[r2SCAN] LaRu₂Zn₂B (P4/mmm): occupation n_5d per La atom = 2.3, normalized first moment of the occupied La 5d projected density of states about E_F = -2.46 eV, occupation n_4f per La atom = 0.2, normalized first moment of the occupied La 4f projected density of states about E_F = -1.58 eV, occupation n_4d per Ru atom = 7.5, normalized first moment of the occupied Ru 4d projected density of states about E_F = -2.15 eV
[r2SCAN] La₅RuAg₂ (Pbam): occupation n_5d per La atom = 2.2, normalized first moment of the occupied La 5d projected density of states about E_F = -1.46 eV, occupation n_4f per La atom = 0.1, normalized first moment of the occupied La 4f projected density of states about E_F = -1.52 eV, occupation n_4d per Ru atom = 7.3, normalized first moment of the occupied Ru 4d projected density of states about E_F = -2.21 eV